First-principles data

Cd<sub>2</sub>OS in Cmc2<sub>1</sub> by r²SCAN shifted to the HSE06 gap -> refractive index along the a axis at 589 nm 2.46, index of refraction for b-polarized light (589 nm) 2.66, refractive index for 589 nm light polarised parallel to the c-axis 2.50
K2CaUS4 in P2/m by r²SCAN+rVV10 shifted to the HSE06 gap -> 589 nm refractive index for polarization 39° off the c-axis 2.03, real part of the refractive index at 589 nm with the electric field 21° off the a axis 2.16, index of refraction for b-polarized light (589 nm) 2.26
silver selenate in Fddd by r²SCAN shifted to the HSE06 gap -> refractive index along the a axis at 589 nm 1.99, index of refraction for b-polarized light (589 nm) 1.97, refractive index for 589 nm light polarised parallel to the c-axis 2.00
RaCoPoO6 in C2 by r²SCAN+U shifted to the HSE06 gap -> 589 nm refractive index for polarization 15° off the c-axis 2.17, real part of the refractive index at 589 nm with the electric field 15° off the a axis 2.34, index of refraction for b-polarized light (589 nm) 2.37
ScAgCaTe3 in C2/m, #12 by r²SCAN+rVV10 shifted to the HSE06 gap -> index of refraction for b-polarized light (589 nm) 3.89, 589 nm refractive index for polarization 11° off the c-axis 3.85, real part of the refractive index at 589 nm with the electric field 23° off the a axis 4.15
double perovskite barium neodymium niobate by r²SCAN shifted to the HSE06 gap -> index of refraction for b-polarized light (589 nm) 2.10, real part of the refractive index at 589 nm with the electric field 24° off the a axis 2.11, 589 nm refractive index for polarization 11° off the c-axis 2.12
BaCoCsF<sub>6</sub> in Imma by r²SCAN+U shifted to the HSE06 gap -> refractive index along the a axis at 589 nm 1.51, index of refraction for b-polarized light (589 nm) 1.55, refractive index for 589 nm light polarised parallel to the c-axis 1.56
C<sub>20</sub>H<sub>13</sub>NO<sub>2</sub> in P2<sub>1</sub> by r²SCAN+rVV10 shifted to the HSE06 gap -> index of refraction for b-polarized light (589 nm) 1.73, n(589 nm) nearly ⊥ bc 2.05, 589 nm refractive index for polarization 6° off the c-axis 2.43
Cl<sub>6</sub>PuTiTl in C2/c by r²SCAN+U+rVV10 shifted to the HSE06 gap -> index of refraction for b-polarized light (589 nm) 1.10, real part of the refractive index at 589 nm with the electric field 5° off the a axis 1.71, refractive index at 589 nm nearly normal to the ab plane 1.84
AuNbP2O8 in C2/m, #12 by r²SCAN shifted to the HSE06 gap -> index of refraction for b-polarized light (589 nm) 1.88, real part of the refractive index at 589 nm with the electric field 10° off the a axis 1.90, 589 nm refractive index for polarization 24° off the c-axis 1.93
Ba<sub>3</sub>GeP<sub>4</sub> in Pnma by r²SCAN+rVV10 shifted to the HSE06 gap -> refractive index along the a axis at 589 nm 3.96, index of refraction for b-polarized light (589 nm) 2.89, refractive index for 589 nm light polarised parallel to the c-axis 3.38
C<sub>20</sub>H<sub>14</sub>ClNO<sub>2</sub> in P-1 by r²SCAN+rVV10 shifted to the HSE06 gap -> real part of the refractive index at 589 nm with the electric field 17° off the a axis 1.74, principal refractive index at 589 nm (23° from b) 1.97, 589 nm refractive index for polarization 38° off the c-axis 2.34
GeO<sub>8</sub>P<sub>2</sub>Sr in C2/m by r²SCAN shifted to the HSE06 gap -> n(589 nm) nearly ⊥ bc 1.65, index of refraction for b-polarized light (589 nm) 1.66, 589 nm refractive index for polarization 7° off the c-axis 1.69
Ba<sub>3</sub>H<sub>6</sub>In<sub>2</sub>O<sub>18</sub>P<sub>6</sub> in R-3 by r²SCAN shifted to the HSE06 gap -> ordinary index n<sub>o</sub> at 589 nm (E ⊥ c) 1.64, refractive index for 589 nm light polarised parallel to the c-axis 1.63
AuSe<sub>3</sub>SrY in Cmcm by r²SCAN+rVV10 shifted to the HSE06 gap -> refractive index along the a axis at 589 nm 3.08, index of refraction for b-polarized light (589 nm) 2.99, refractive index for 589 nm light polarised parallel to the c-axis 3.09
Li<sub>3</sub>NpSe<sub>4</sub> in P2/c by r²SCAN shifted to the HSE06 gap -> refractive index at 589 nm nearly normal to the ab plane 2.52, index of refraction for b-polarized light (589 nm) 2.45, real part of the refractive index at 589 nm with the electric field 5° off the a axis 2.94
SrCa7Mn5Ti3O24 in Cm by r²SCAN+U shifted to the HSE06 gap -> index of refraction for b-polarized light (589 nm) 2.67, n(589 nm) nearly ⊥ bc 2.69, 589 nm refractive index for polarization 9° off the c-axis 2.70
h-MnO<sub>3</sub>Sc by r²SCAN+U shifted to the HSE06 gap -> ordinary index n<sub>o</sub> at 589 nm (E ⊥ c) 2.20, refractive index for 589 nm light polarised parallel to the c-axis 2.30
Ag<sub>2</sub>Br<sub>6</sub>PbSn in R-3 by r²SCAN shifted to the HSE06 gap+SOC -> ordinary index n<sub>o</sub> at 589 nm (E ⊥ c) 2.58, refractive index for 589 nm light polarised parallel to the c-axis 2.63
Br<sub>4</sub>GdH<sub>2</sub>Pr in P-6m2 by r²SCAN+rVV10 shifted to the HSE06 gap -> ordinary index n<sub>o</sub> at 589 nm (E ⊥ c) 2.10, refractive index for 589 nm light polarised parallel to the c-axis 2.01
sulfur in P3<sub>1</sub>21 by r²SCAN+rVV10 shifted to the HSE06 gap -> ordinary index n<sub>o</sub> at 589 nm (E ⊥ c) 2.19, refractive index for 589 nm light polarised parallel to the c-axis 2.91; vs experimental value: S (α, orthorhombic, Fddd): refractive index = 2.0377 (at 589 nm, orthorhombic)
AgCuF3 in P-1 by r²SCAN shifted to the HSE06 gap -> principal refractive index at 589 nm (47° from b) 1.81, real part of the refractive index at 589 nm with the electric field 48° off the a axis 1.85, 589 nm refractive index for polarization 39° off the c-axis 1.89
In2CeRbCl6 in R3, #146 by r²SCAN+U shifted to the HSE06 gap -> ordinary index n<sub>o</sub> at 589 nm (E ⊥ c) 1.72, refractive index for 589 nm light polarised parallel to the c-axis 1.71
GaGeRbSe<sub>3</sub> in Cmcm by r²SCAN+rVV10 shifted to the HSE06 gap -> refractive index along the a axis at 589 nm 3.15, index of refraction for b-polarized light (589 nm) 2.78, refractive index for 589 nm light polarised parallel to the c-axis 2.84
AgBiO<sub>2</sub> in P2<sub>1</sub>/m by r²SCAN+rVV10 shifted to the HSE06 gap -> 589 nm refractive index for polarization 11° off the c-axis 2.48, real part of the refractive index at 589 nm with the electric field 22° off the a axis 2.56, index of refraction for b-polarized light (589 nm) 2.65
Mo<sub>4</sub>Na<sub>5</sub>O<sub>16</sub>Y in I4<sub>1</sub>/a by r²SCAN shifted to the HSE06 gap -> ordinary index n<sub>o</sub> at 589 nm (E ⊥ c) 1.94, refractive index for 589 nm light polarised parallel to the c-axis 1.95
ClF<sub>6</sub>K<sub>3</sub> in P2<sub>1</sub>/c by r²SCAN shifted to the HSE06 gap -> 589 nm refractive index for polarization 36° off the c-axis 1.37, index of refraction for b-polarized light (589 nm) 1.60, real part of the refractive index at 589 nm with the electric field 50° off the a axis 1.61
BrOPaS in R3m by r²SCAN shifted to the HSE06 gap+SOC -> ordinary index n<sub>o</sub> at 589 nm (E ⊥ c) 2.96, refractive index for 589 nm light polarised parallel to the c-axis 2.62
Ca<sub>2</sub>Fe<sub>22</sub>O<sub>33</sub> in P1 by r²SCAN+U shifted to the HSE06 gap -> principal refractive index at 589 nm (44° from b) 2.36, principal refractive index at 589 nm (57° from b) 2.40, real part of the refractive index at 589 nm with the electric field 33° off the a axis 2.44
lithium astatide in P6<sub>3</sub>mc by r²SCAN shifted to the HSE06 gap+SOC -> ordinary index n<sub>o</sub> at 589 nm (E ⊥ c) 2.03, refractive index for 589 nm light polarised parallel to the c-axis 2.04
BrLi<sub>7</sub>N<sub>2</sub> in Cmmm by r²SCAN shifted to the HSE06 gap -> refractive index along the a axis at 589 nm 2.14, index of refraction for b-polarized light (589 nm) 2.17, refractive index for 589 nm light polarised parallel to the c-axis 2.14
CaO<sub>4</sub>Y in Cm by r²SCAN shifted to the HSE06 gap -> index of refraction for b-polarized light (589 nm) 1.87, 589 nm refractive index for polarization 19° off the c-axis 1.87, real part of the refractive index at 589 nm with the electric field 13° off the a axis 2.12